DFT results

1. rhombohedral zinc indium gallium oxide (ZnInGaO4) (No. 160), vanadium replacing Ga, ordered model, charge +2, no free-carrier scattering, 1e20 defects/cm³: PBEsol (partly with r2SCAN force constants) + T-matrix and Boltzmann transport (remark: the same calculation in r2SCAN missed its lab check on dopants that give free carriers; the defect's scattering is probably a little low; the real, disordered material conducts heat much less well) 300 K lattice thermal conductivity k⊥c 23.0 W/(m·K), c-axis lattice thermal conductivity κL at 300 K 17.6 W/(m·K)
2. wurtzite-type Al0.75Sc0.25N with yttrium substituted on 8.33% of the cation sites, (0001) film at -1% biaxial strain, one quasi-random Al32Sc12Y4N48 cell, single domain: DFT (LDA) (remark: the same calculation in r2SCAN+rVV10 missed its lab check) piezoelectric modulus d33,f of a laterally clamped film along the surface normal 10.37 pm/V
3. reaction Mo(CH2CHCH2)Cp(CO)2* → Mo(CH2CHCH2)Cp(CO)* + CO* on Mo(110) precovered with 2.9 CH2CHCH2 per nm², 1.75 nm² cell: harmonic transition-state theory on RPBE//rev-vdW-DF2 (remark: the layer rearranges into a higher form than its reference, and a lower one may exist; the search may have missed a lower arrangement of the layer; only an estimate, as no saddle converged; may be too fast, as any rise to the separated fragments isn't counted) log10 of the reactive sticking coefficient at 300 °C, neglecting site blocking by the layer -19.9
4. gas-phase dissociative electron attachment e⁻ + P(tBu) → P + tBu⁻: r2SCAN-D4//ωB97X-D3(BJ) (remark: not checked against measurements) thermochemical threshold Eth(0 K) 2.49 eV
5. hydroxylated rutile SnO2(110), with 4.7 terminal OH and 4.7 bridging OH per nm², band of the O-H stretch of weakly hydrogen-bonded OH bonded to Sn (6 modes per cell), 1.3 nm² cell: DFT-PBEsol (remark: not checked against measurements) IIR per cell (E ⊥ surface) 60 km/mol
6. NiSi (Pnma), randomly placed interstitial O atoms, 3.1 per 100 lattice sites: r2SCAN on PBEsol geometries (remark: a cell changed shape, which a film might not allow) approximate percentage of the projected density of states at EF on Ni atoms 81 %, approximate percentage of the projected density of states at EF on Si atoms 18 %, approximate percentage of the projected density of states at EF on O atoms 1 %
7. amorphous HfO2 surface with an OH density of 6.7 nm⁻², reaction O-H* + Hf(OtBu)4 → O-Hf(OtBu)3* + tBuOH (Hf(OtBu)4 = tetrakis(tert-butoxo)hafnium) at a full inhibitor layer of acetic acid (bound by AcOH + OH* → C2H3O2* + H2O; 6.7 per nm²), less one molecule per cell,, 1.19 nm² cell: optB88-vdW//r2SCAN+rVV10 (remark: not checked against measurements; a higher saddle may lie on the way; a surface atom is drawn up, over an unknown barrier; an unconfirmed saddle; crowded by its periodic images; one patch of a glass that a learned potential made) transition-state energy relative to the adsorbed state 1.21 eV
8. sodium–silver neutral-atom pair in isolation, lowest electronic state found, head-on collision, by centre-of-mass energy: scalar-relativistic CCSD(T) (remark: not checked against measurements) apsis of the collision at 1000 eV 0.502 Å, apsis of the collision at 3000 eV 0.3324 Å
9. amorphous SiO2 with 4.1 F per nm², C atom (in C4H12HfO4; bonded to 3 H and O; C-O 1.45 Å) of reacted Hf(OMe)4 (split into C3H9HfO3 (on O) and CH3O (on Si)), coverage 0.69 per nm²: r2SCAN+rVV10 (remark: one small patch, and a learned potential made the glass; the surface is metastable, as it has a lower form; other products may be lower) shortest C–H bond length 1.08 Å, maximum C–H bond length 1.09 Å, z coordinate relative to the highest non-hydrogen atom of the slab without adsorbate -1.3 Å
10. ScI3 + AlCl2 → AlCl2I + ScI2 reaction with all species adsorbed on Al/Sc-terminated Al3Sc(111): r2SCAN+rVV10//rev-vdW-DF2 (remark: this method puts whole depositions too far uphill) ΔE of reaction with adsorbates at infinite separation 0.81 eV
11. exchange reaction CuI(g) + SiH2Cl2(g) → CuCl(g) + SiH2ClI(g): PW6B95-D3(BJ)//ωB97X-D3(BJ) (remark: not checked against measurements) enthalpy change of the reaction at 298 K 61.0 kJ/mol
12. unsupported 6-cation-layer (001) slab cleaved from ferroelectric o-ZrO2 (Pca21), polar axis c, with 3 H2O taken up on each face and 1 × (H⁺ taken off on the positive face and H⁺ added on the negative face) per 27 Å² cell: r2SCAN+rVV10 (remark: not checked against measurements) average bond length d_avg of O coordinated to 3 metal atoms at the surface with negative polarization charge 2.12 Å, average net Bader charge of O with 3 cation neighbors at the P− surface -1.33 e, average bond length of OH coordinated to 1 cation on the negatively polarized surface 2.17 Å, mean atoms-in-molecules (AIM) charge of OH linked to 1 cation on the negatively poled face -0.68 e, average M–OH distance for OH bridging 2 metal centers on the P− side 2.18 Å, average net Bader charge of 2-fold cation-coordinated OH at the negative polar surface -0.68 e